First-principles data

Within r²SCAN+rVV10, Ag adatom on free-standing single-layer hexagonal BN with an SW defect (deposited from above, final relaxed position) (remark: the atom heals the defect) is found to have a Bader charge of Ag of 0.00 e, a Hirshfeld moment of Ag of 0.84 μB, a net spin moment of 1 μB, a shortest Ag-N distance of 2.73 Å and a shortest Ag-B distance of 3.08 Å.
an isolated pair of neutral Ga and Y atoms (lowest electronic state found, relative to the separate atoms) was studied in scalar-relativistic ωB97M-V (remark: not checked against measurements), where its interaction energy (1.3 Å apart) equals 41.02 eV, its interaction energy (1.4 Å apart) equals 27.51 eV, its interaction energy (1.5 Å apart) equals 18.54 eV, its interaction energy (1.6 Å apart) equals 12.54 eV, its interaction energy (1.8 Å apart) equals 5.702 eV and its interaction energy (2 Å apart) equals 2.313 eV.
Ge (Fd-3m) with Ga on 3.12% of the Ge sites (1.4×10²¹ cm⁻³) (periodic array of neutral dopants, at the undoped r2SCAN lattice, no spin-orbit coupling, conduction band edge taken at L) was studied in DFT-r2SCAN (remark: the same calculation in HSE06 missed its lab check; the band edge that is followed isn't the host's outermost in this method), where its computed change in the band gap (undoped host with as many holes in jellium) equals 0.015 eV.
Within DFT-r2SCAN, a Ga atom (bonded to 4 O; 3.81 Å from the defect) at interstitial H (charge +1; as a hydroxyl; nearest metals Zn at 2.5 Å, Ga at 2.5 Å, Zn at 2.5 Å, Ga at 2.7 Å and Zn at 3.0 Å) in low-density a-InGaZnO₄ model with ρ = 5.53 g·cm⁻³ (remark: such values missed their lab check; a learned potential made the glass) is found to have a quadrupole coupling C_Q of ⁷¹Ga of -11.9 MHz and a field-gradient asymmetry η of 0.83.